Computed values

Calculations on hexagonal CaZnO2 (#187) with PBE yield a density of 3.963 g/cc, a mean nearest-neighbor separation of 2.193 Å, a lattice parameter a of 3.799 Å, a cell length c of 4.609 Å and a mean bond length between the Ca site and its 5 nearest neighbours of 2.238 Å.